monoclinic CuIr2Zr2Hf (C2/m) | r2SCAN | ρ: 12.82 g/cm³ | mean NN distance: 2.818 angstrom | lattice parameter along the a axis: 9.127 angstrom | b-axis length: 6.678 angstrom | lattice parameter c: 7.242 angstrom | cell angle beta (conventional cell): 108.3 deg
cubic SnPo (F-43m), (1 1 0)-oriented surface, slab thickness = 5.1 Å | HSE06 | ionisation energy: 5.0 eV
orthorhombic Cd3Mg2S3Se2 (Imm2), (1 0 0)-oriented surface, slab thickness = 6.2 Å | HISS | computed minimum direct band gap: 3.044 eV
monoclinic PbMgSe2 (C2/m), (1 0 0)-oriented surface, slab thickness = 4.0 Å | WC | EA: 2.7 eV
orthorhombic Ir5Sc6Mg (Immm), (0 0 1)-oriented surface, slab thickness = 13.7 Å | PBEsol | near-Fermi-level density of states (DOS, window half-width ≈ 0.2 eV): 0.632 states/eV per atom
InCrFBr2 (P4/mmm), neutral In vacancy, 30-atom cell | PBEsol | near-Fermi-level density of states (DOS, window half-width ≈ 0.4 eV): 0.213 states/eV per atom | degree of spin polarisation around E_F: 99.23 % | net spin magnetization integrated over the cell: 23 μ_B | maximum site-projected spin moment: 3.128 μ_B
Pt5Ni4Cu (P4/mmm), (110) surface, 7.6 Å film | LDA | near-Fermi-level density of states (DOS, window half-width ≈ 0.2 eV): 1.688 states/eV per atom | degree of spin polarisation around E_F: -42.73 % | maximum site-projected spin moment: 0.653 μ_B
monoclinic ScNa2SbSe3S (Pm) | PBEsol | hole conductivity effective mass (directional harmonic mean): 0.710 m0 | G_Hill: 27.31 GPa | Young's modulus E in the Hill approximation: 67.97 GPa | Γ-point frequency of the computational cell's topmost phonon branch: 270.2 1/cm | energy relative to the composition-weighted average of Na2ScSbSe4 and Na2ScSbS4 in their P2/m forms: 3.268 meV atom⁻¹ | polycrystalline Poisson's ratio ν (Hill average): 0.244
Hf2RuSi2 (P4/mbm), (100) surface, 9.4 Å film | r2SCAN | near-Fermi-level density of states (DOS, window half-width ≈ 0.2 eV): 0.587 states/eV per atom
WPd5Cu4 (P4/mmm) | PBEsol | near-Fermi-level density of states (DOS, window half-width ≈ 0.4 eV): 0.772 states/eV per atom
tetragonal Al3CoSc4 (P4/mmm), Ir incorporated on the Co sublattice, 1 out of 4 | vdW-DF2 | near-Fermi-level density of states (DOS, window half-width ≈ 0.4 eV): 0.500 states/eV per atom | degree of spin polarisation around E_F: 7.59 % | net spin magnetization integrated over the cell: 2.344 μ_B | maximum site-projected spin moment: 1.040 μ_B
orthorhombic CaTeO4 (Pbcn), N incorporated on the O sublattice (next to 2 Te), 1 out of 32 | mBEEF | net spin magnetization integrated over the cell: 1 μ_B | maximum site-projected spin moment: 0.617 μ_B
RbAuHgS2 (P-1), As substituting for S, 1 in 12 | HSE06 | computed maximum gap around the Fermi energy: 1.311 eV | computed occupied-unoccupied gap: 0.917 eV | maximum site-projected spin moment: 0.257 μ_B
tetragonal ZnRh4Hf5 (P4/mmm) | PBEsol+DMFT | highest long-lived on-site d-electron moment in the paramagnetic (PM) phase: 0.080 μ_B | highest instantaneous on-site magnetic moment of the d electrons: 1.231 μ_B | quasiparticle mass enhancement factor m*/m_b: 1.056
WSeTe (C2/m), sheet, 1 layer | rVV10 | formation energy from the elements: -0.1 eV per atom
cubic ordered PuSe0.25S0.75 (Pm-3m) | LDA | near-Fermi-level density of states (DOS, window half-width ≈ 0.4 eV): 2.870 states/eV per atom | degree of spin polarisation around E_F: 87.20 % | maximum site-projected spin moment: 4.851 μ_B